Simulation summary

* O4 Ti1 W1(100) surface (Imm2), slab thickness = 4.0 Å: DFT (r2SCAN) magnetic moment 0.34 μB/atom
* Sc1 Si2 V1 (Pmc21): DFT (LDA) density of states within about 0.2 eV of the Fermi level 0.352 states/eV per atom
* Ga1 N3 Sc2 (P-3m1): DFT (PBE) volume 10.9 Å³/atom
* Cd1 Ni1 Pt2 (C2/m): DFT (LDA) density of states within about 0.2 eV of the Fermi level 0.968 states/eV per atom, mean Fermi velocity 3.364 10⁵ m/s
* willemite-II trisilicon tetranitride (I-43d), neutral v_Si center, 28-atom cell, Si-rich growth conditions: SCAN (remark: doubtful: it includes the strain energy of another functional's geometry) formation energy 10.25 eV
* Al3 As1 P2 (Imm2): DFT (PBEsol) volume 21.2 Å³/atom
* Al2 Nb1 Ru4 Ti1 (R-3m), Zn_Al center, x_Zn = 25%: DFT (LDA) (remark: doubtful) density of states within about 0.4 eV of the Fermi level 0.574 states/eV per atom
* Cd3F2BrCl3 (Fmm2): PBEsol+D3(BJ) (remark: doubtful: the cell and its end members may not have kept one structure) energy of mixing from Cd3F2Br4 and Cd3F2Cl4 in the I4/mmm structure -2.496 meV/atom
* breithauptite (nickel monoantimonide) (P63/mmc), (11-20) surface plane, slab thickness = 3.9 Å: r2SCAN+rVV10 density of states within about 0.4 eV of the Fermi level 0.480 states/eV per atom
* ordered Ga0.6Al0.4As0.6Sb0.4 (R3m): DFT (PBEsol) formation energy -0.22 eV/atom
* Al2 As1 Bi1(11-20) surface (P3m1), slab thickness = 6.4 Å: DFT (PBE) electron affinity 4.38 eV
* Cu4 S4 Ti1(001) surface (I-42m), slab thickness = 20.9 Å: DFT (PBEsol) surface energy 0.34 J/m2
* H1 In1 O2(100) surface (Pmn21), slab thickness = 11.7 Å: DFT (r2SCAN) ionization potential 6.53 eV
* Ag1 Co1 Sb2 Y2(11-20) surface (R3m), slab thickness = 4.6 Å: DFT (PBEsol) mean distance to the nearest neighbour 2.589 Å, distance between the film's outermost nuclei 3.019 Å, shortest distance between two atoms 2.393 Å
* Al2 O5 Si1 (Pnnm), Sn_Al center (6-fold site), 1/8 substitution: DFT (r2SCAN) (remark: doubtful) net spin moment of the cell 0.499 μB, largest spin moment on one atom 0.190 μB
* C1 Nb1 Ti1(11-20) surface (P3m1), slab thickness = 4.6 Å: DFT (PBEsol) work function 3.52 eV
* InAlS3 (R-3), neutral In vacancy, 30-atom cell, from the pure elements: DFT (LDA) (remark: doubtful: it includes the strain energy of another functional's geometry) formation energy 5.21 eV
* ordered Hf0.5Ti0.5S3, nanosheet: rev-vdW-DF2 (remark: doubtful) electron affinity 5.16 eV
* fluorite-type Al2Cu(110) surface, slab thickness = 16.4 Å: DFT (PBEsol) work function 4.57 eV
* As1 K1 Mg2 O3 Zn2 (Amm2): WC formation energy -1.40 eV/atom
* ordered Sn0.5Ge0.5SSe (Pm), nanosheet, 3-layer stack: PBE+D3(BJ) (remark: doubtful) electron affinity 5.40 eV
* moly disulfide (MoS2), Re_Mo center in a sheet, x_Re = 8.33%: DFT (PBE) (remark: doubtful: the cells may differ in a second way, such as a distortion that only some of them made, so their differences needn't come from the stated change) computed widest gap near the Fermi level 1.614 eV
* C2 Si1 Ti1 (P3m1): PET-OMAD-S+D3(BJ) (machine-learned potential) formation energy -0.11 eV/atom
* Al6 Nb1 W1 (Cmmm), neutral v_Al center (site 3 of 3), supercell of 32 atoms: DFT (r2SCAN) mean outward shift of the defect site's first shell of neighbours -0.035 Å, largest shift of a host atom 0.074 Å